| formula | case | theory | remark | minimum W-Si internuclear distance [Å] | minimum W-Co internuclear distance [Å] | net atomic charge of the W solute from Bader analysis [e] | extra boundary-normal displacement of the grains compared with the clean boundary (positive = expansion) [Å] |
|---|---|---|---|---|---|---|---|
| W substituting for Co at the Σ5 (310)[001] symmetric tilt grain boundary in fluorite CoSi2 | 1.12 solute atoms per nm² | r2SCAN | a lower structure may exist; a lower, rearranged form isn't counted | 2.48 | 2.77 | 0.35 | 0.01 |